Computed values

GeH3AsO6 (space group #173) was studied in r2SCAN+rVV10, where its density ρ equals 4.22 g/cc, its formation energy with respect to competing phases equals 32 meV/atom and its E_coh equals 4.18 eV/atom.
Within r2SCAN+rVV10, MnPdPt2 (space group #123) is found to have a density ρ of 15.58 g/cc, a formation energy with respect to competing phases of -1 meV/atom, an E_coh of 5.50 eV/atom and a total density of states (TDOS) at EF of 0.79 per eV per atom.
Ba12Cr10O25(BO3)2 (space group R3) was studied in r2SCAN+U, where its density ρ equals 5.55 g/cc and its formation energy with respect to competing phases equals 28 meV/atom.
ThNF (space group F-43m) was studied in r2SCAN, where its density ρ equals 9.56 g/cc and its E_coh equals 6.91 eV/atom.
Within r2SCAN, SrHfO3 (strontium hafnate) (space group #167) is found to have a density ρ of 7.61 g/cc, a formation energy with respect to competing phases of -44 meV/atom and an E_coh of 6.98 eV/atom. When SrHfO3 (perovskite) is measured, the density is 7.74 g/cm³ (from unit-cell volume).
Cs2KPdF6 (space group #139) was studied in r2SCAN, where its density ρ equals 4.56 g/cc, its formation energy with respect to competing phases equals -12 meV/atom and its E_coh equals 3.66 eV/atom.
ZrTiAs (space group I4/mmm) was studied in r2SCAN, where its density ρ equals 6.69 g/cc, its formation energy with respect to competing phases equals -85 meV/atom, its E_coh equals 5.51 eV/atom and its total density of states (TDOS) at EF equals 0.46 per eV per atom.
Li5Cr9O14 (space group #6) was studied in r2SCAN+U, where its density ρ equals 4.51 g/cc, its formation energy with respect to competing phases equals 81 meV/atom and its total density of states (TDOS) at EF equals 0.03 per eV per atom.
Within r2SCAN+rVV10, NaYCu2O4 (space group #65) is found to have a density ρ of 5.55 g/cc, a formation energy with respect to competing phases of 25 meV/atom and an E_coh of 5.07 eV/atom.
ZnHfN2 (space group #186) was studied in r2SCAN, where its density ρ equals 9.36 g/cc, its formation energy with respect to competing phases equals -66 meV/atom and its E_coh equals 5.52 eV/atom.
Ba2MnNbO6 (space group #139) was studied in r2SCAN+U+rVV10, where its density ρ equals 6.47 g/cc.
KNi2Te2 (space group #139) was studied in r2SCAN+rVV10, where its density ρ equals 5.83 g/cc, its formation energy with respect to competing phases equals 35 meV/atom, its E_coh equals 3.61 eV/atom and its total density of states (TDOS) at EF equals 0.33 per eV per atom.
Within r2SCAN+U+rVV10, Cs3Mn2F9 (space group #8) is found to have a density ρ of 4.45 g/cc and a formation energy with respect to competing phases of 53 meV/atom.
NdRh2Ge2 (space group #139) was studied in PBE, where its density ρ equals 8.94 g/cc, its formation energy with respect to competing phases equals -55 meV/atom and its total density of states (TDOS) at EF equals 0.59 per eV per atom.
clinopyroxene NaMnGe2O6 was studied in r2SCAN, where its density ρ equals 4.57 g/cc, its formation energy with respect to competing phases equals 4 meV/atom and its E_coh equals 4.85 eV/atom.
Within PBE, Rb2NaRhCl6 (space group #225) is found to have a density ρ of 3.11 g/cc, a formation energy with respect to competing phases of -10 meV/atom and an E_coh of 3.14 eV/atom.
Within r2SCAN+rVV10, CsSnBr3 (cesium tin bromide) (space group #12) is found to have a density ρ of 4.38 g/cc, a formation energy with respect to competing phases of 12 meV/atom and an E_coh of 3.08 eV/atom.
Na2Nb3Tc3Te6 (space group #174) was studied in r2SCAN+rVV10, where its density ρ equals 6.69 g/cc, its formation energy with respect to competing phases equals -15 meV/atom and its E_coh equals 4.70 eV/atom.
Cd13Sb10 (space group P1) was studied in r2SCAN+rVV10, where its density ρ equals 6.86 g/cc, its formation energy with respect to competing phases equals 24 meV/atom and its E_coh equals 2.01 eV/atom.
Tl2VO2(AsO4) (space group #26) was studied in r2SCAN, where its density ρ equals 6.28 g/cc, its formation energy with respect to competing phases equals 14 meV/atom and its E_coh equals 4.54 eV/atom.
LiZnSb (lithium zinc antimonide) (space group #216) was studied in r2SCAN, where its density ρ equals 5.05 g/cc, its formation energy with respect to competing phases equals 10 meV/atom and its E_coh equals 2.31 eV/atom. Experimentally, LiZnSb (GaGeLi type, P63mc) has a density of 5.222 g/cm³.
M-type ytterbium tantalate was studied in r2SCAN, where its density ρ equals 9.74 g/cc, its formation energy with respect to competing phases equals -55 meV/atom and its E_coh equals 6.92 eV/atom.
PtSe2Br6 (space group P-1) was studied in r2SCAN+rVV10, where its density ρ equals 5.26 g/cc, its formation energy with respect to competing phases equals 19 meV/atom and its E_coh equals 2.53 eV/atom.
Within PBE, Hf2GeO6 (space group C2/c) is found to have a density ρ of 8.65 g/cc, a formation energy with respect to competing phases of 56 meV/atom and an E_coh of 6.71 eV/atom.
PtZnGa (space group P42/mmc) was studied in r2SCAN, where its density ρ equals 10.60 g/cc, its formation energy with respect to competing phases equals 32 meV/atom, its E_coh equals 3.87 eV/atom and its total density of states (TDOS) at EF equals 0.37 per eV per atom.
NaTcO3 (space group #62) was studied in r2SCAN, where its density ρ equals 5.12 g/cc and its total density of states (TDOS) at EF equals 0.43 per eV per atom.
Within r2SCAN, Ca3Zn4Si2 (space group #8) (non-spin-polarized) is found to have a density ρ of 4.05 g/cc, an E_coh of 2.79 eV/atom and a total density of states (TDOS) at EF of 0.32 per eV per atom.
Within PBE, rhombohedral cesium germanium bromide (space group #160) is found to have a density ρ of 3.87 g/cc and an E_coh of 2.86 eV/atom.
Within r2SCAN+U, Mn2SnO4 (manganese orthostannate) (space group #74) is found to have a density ρ of 5.51 g/cc and a formation energy with respect to competing phases of -11 meV/atom.
Within optB86b-vdW, KCuSe (space group #194) is found to have a density ρ of 4.19 g/cc.
Within r2SCAN, BaSiH2 (space group Pnma) is found to have a density ρ of 3.80 g/cc, a formation energy with respect to competing phases of 27 meV/atom and an E_coh of 3.29 eV/atom.
Gd3Ag2AuAl3 (space group #189) was studied in r2SCAN, where its density ρ equals 8.29 g/cc, its formation energy with respect to competing phases equals 22 meV/atom, its E_coh equals 4.09 eV/atom and its total density of states (TDOS) at EF equals 0.49 per eV per atom.